Calculated properties

Formula; Space group; Case; Method; Remark; Result
Al(CH3CH(CH2)CH3)3Cl* → Al(CH3CH(CH2)CH3)3* + Cl* on the Al-terminated RuAl(100) surface; -; -; optB88-vdW//rev-vdW-DF2; this method puts whole depositions too far uphill; reaction energy at infinite separation of the adsorbed species 0.00 eV
As-site-doped AlAs (F-43m) with 6.8×10²⁰ Se atoms per cm³ (3.12% of that sublattice); -; periodic array of neutral dopants, at the undoped r2SCAN lattice, no spin-orbit coupling; HSE06 on r2SCAN geometries; this method missed its lab check; "calculated Eg(charged) − Eg(neutral) for the undoped host with as many extra electrons in jellium -0.037 eV; optical effective mass for the same electron doping modelled by a uniform neutralising background instead of dopants 0.393 mₑ; bare plasma frequency ωp of the dopant-free host with equally many electrons in jellium 1.55 eV"
amorphous phase of In-Ga-Zn-O with 1:1:4 cation stoichiometry; -; "Zn atom (bonded to 4 O; 3.02 Å from the defect) at an O vacancy (charge 0; the missing O was bonded to 4 Zn; nearest metals Zn at 1.6 Å, Zn at 1.9 Å, Zn at 1.9 Å, Zn at 3.0 Å and In at 3.6 Å)"; r²SCAN; "not checked against measurements; a learned potential made the glass; with the core hole its sign may differ"; "initial-state chemical shift of the Zn 1s binding energy from its mean in the defect-free film -0.09 eV; initial-state Zn 1s core-level binding energy shift relative to the same atom in the defect-free structure -0.03 eV"
the reaction CH3CH(CH3)N* → CH3C(CH3)N* + H* on Al-terminated NiAl(100); -; -; rev-vdW-DF2; this method missed its lab check; activation energy from the adsorbed reactant 0.17 eV
NiF2 (110); -; reaction Ni* + F* + C2H6(g) → Ni(C2H5)* + HF(g) at a top Ni atom (originally bonded to 5 F), 1.20 nm² cell; RPBE//r2SCAN+rVV10; not checked against measurements; reaction energy of the ligand uptake step 1.96 eV
dissociation of adsorbed CH3N(CH)CH2 into adsorbed CH3N(CH)CH and H on Pt(111); -; -; harmonic transition-state theory on RPBE//rev-vdW-DF2; -; "log10 k_fwd (s⁻¹) at 200 °C 5.0; log10 k_fwd (s⁻¹) at 300 °C 6.4; log10 k_fwd (s⁻¹) at 400 °C 7.4; base-10 logarithm of the per-site reverse rate constant in s⁻¹ at 300 °C and unit coverages 6.9"
an As vacancy near the interface of Al2O3 on cation-terminated In0.5Ga0.5As(001); -; 7.9 Å into the In0.5Ga0.5As from interface 1, the upper cation-terminated (001) face of In0.5Ga0.5As against Al2O3, at a site bonded to 2 Ga + 2 In; r²SCAN; "one site in one model; the defect moves or rebonds away from this site; not converged with the cell's size; the same calculation in HSE06 missed its lab check"; Hubbard U of the defect level, U_eff, with q = -2 as the middle charge state -0.07 eV
HfZrO4; Pc; complex formed by a La-for-Zr substitution and a vacancy on the O sublattice, polar orthorhombic phase, Hf and Zr in alternate (001) planes, charge 0, spin 1/2, on the O site with 1 Hf and 2 Zr at a mean 2.11 Å, about C1 symmetry, nucleus: O with 2 Hf at 2.05 to 2.13 Å and 1 Zr at 2.17 Å, 2.13 Å from the atom with the most spin; DD-PBE0 on HSE06 geometries; -; "isotropic hyperfine parameter a for ¹⁷O -7.41 MHz; ¹⁷O anisotropic hfi parameter (A∥ − a)/2 -1.69 MHz; e²qQ/h for ¹⁷O 2.29 MHz; ∫(ρ↑ − ρ↓) dV over the atom's Voronoi cell 0.034 electrons"
W2N; I41/amd; interstitial Ir (Ir_i) diffusion; r²SCAN; -; "net Bader charge of the Ir atom in the transition state -1.04 e; magnetic moment of Ir at the transition state 0 μ_B; saddle-point relaxation volume 27.4 Å³; minimum Ir-W distance at the transition state 2.24 Å; minimum Ir-N distance at the transition state 2.65 Å"
(101) surface of α-cristobalite SiO2 with 4.9 Q³ silanols/nm²; -; those unreacted O-H bonds that were held in place (3 per cell) around the step O-H* + SiPh(OMe)3 → O-SiPh(OMe)2* + MeOH, 1.6 nm² cell; finite-field PBEsol; "not checked against measurements; another conformer than in r2SCAN+rVV10; each bond is taken as a local mode"; total IR intensity of their stretching modes before the reaction step (electric field normal to the surface) 23 km/mol
hydroxylated (0001) surface of hexagonal La2O3 with 10.0 OH groups per nm²; -; "F atom (bonded to La of the surface; accepting 3 H bonds from O) of reacted F2 (split into 2 × F (on La)), coverage 0.83 per nm²"; HSE06 ΔSCF on r2SCAN+rVV10 geometries; "its lab check passed, but had no case like this; one of several forms of this termination; the surface is metastable, as it has a lower form; other products may be lower; a little less sure, as it converged slowly"; F 1s core-level binding energy (CLBE, from the surface's pre-adsorption vacuum level, aligned to one measured peak) 686.45 eV
amorphous phase of In-Ga-Zn-O with 2:1:3 cation stoichiometry; -; "O atom (bonded to 1 In, 1 Ga and 2 Zn; to 1 Ga and 2 Zn without the defect; 2.64 Å from the defect) at two interstitial H from a split H2 (charge 0; as one H on metal and a hydroxyl; the metals nearest to either H are Zn at 1.7 Å, Zn at 1.8 Å, Zn at 2.2 Å, In at 2.6 Å and In at 2.8 Å)"; LAK on r2SCAN geometries; "such values missed their lab check; a learned potential made the glass"; ¹⁷O quadrupole coupling C_Q (eQV_zz/h) -1.94 MHz